Calculated properties

crystal	system	theory	remark	result
hydroxylated monoclinic HfO2 (-111) with terminal OH, bridging OH and H2O densities of 2.3, 2.3 and 2.3 nm⁻² respectively	reaction O-H* + SiH3(NiPr2) → O-SiH3* + HNiPr2 (first ligand exchange), A = 1.31 nm² per surface cell	RPBE//r2SCAN+rVV10	r2SCAN+rVV10 missed its lab check on barriers; a higher saddle may lie on the way; the by-product is still bonded; the path ends above the lowest product, and the step's own rise may be far lower	overall barrier height, largest energy difference between any state and a later, higher one, counting desorption 1.73 eV
subsurface O migration toward the (10-11) surface of Ru	1.5 O atoms/nm², from the lowest-energy site at a depth of 2.15–4.3 Å to the lowest-energy site within 2.15 Å below the surface	RPBE on rescaled rev-vdW-DF2 geometries	the same calculation in rev-vdW-DF2 missed its lab check	zero-point-exclusive overall barrier height 1.30 eV
O diffusion into the Si/Ti-terminated Ti5Si3(0001) surface	2.1 × 10¹⁴ O atoms/cm², migration from the most favorable site no deeper than 2.15 Å to the most favorable one 2.15–4.3 Å deep	RPBE on rescaled rev-vdW-DF2 geometries	not checked against measurements	zero-point-exclusive overall barrier height 2.41 eV
subsurface C migration toward the (100) surface of Mo	1.3 C atoms/nm², from the most stable subsurface site within 2.15 Å of the surface to the most stable surface site	RPBE on rescaled rev-vdW-DF2 geometries	the same calculation in rev-vdW-DF2 missed its lab check	zero-point-exclusive overall barrier height 2.13 eV
bare α-quartz SiO2(0001), closed by siloxane bridges	etch step (*O)3SiF + HF(g) + H2O(g) → (*O)2SiF2 + *OH + H2O(g) (HF breaking the Si-O back bond, with H2O as the proton's relay; once the site has reacted with 1 HF), 1.44 nm² cell	RPBE//r2SCAN+rVV10	r2SCAN+rVV10 missed its lab check on barriers; a better way to the gas may need less	overall activation barrier including desorption (largest uphill energy difference from any state to a later one) 0.83 eV
OH-covered wurtzite ZnO(0001) with 5.6 bridging OH groups per nm²	reaction O-H* + Ta(NMe2)5 → O-Ta(NMe2)4* + HNMe2 (first ligand exchange), A = 1.08 nm² per surface cell	r2SCAN+rVV10	this method missed its lab check on barriers; the path ends above the lowest product, and the step's own rise may be far lower; the polar slab has an unscreened field	overall barrier height, largest energy difference between any state and a later, higher one, counting desorption 1.26 eV
alpha-AlF3 (01-12) slab with one surplus AlF3 formula unit on the surface	ligand transfer F* + Al(CH3)3 → CH3* + AlF(CH3)2, which hands CH3 to the added Al atom (originally bonded to 5 F; already with 2 CH3 in place of as many F), surface area of 1.92 nm² per cell	rev-vdW-DF2//r2SCAN+rVV10	r2SCAN+rVV10 missed its lab check on barriers; a lower path may exist; other bonds change too; the product has a lower form; the saddle may be that of another motion	maximum energy climb along the path through desorption, from any state to a later one 2.99 eV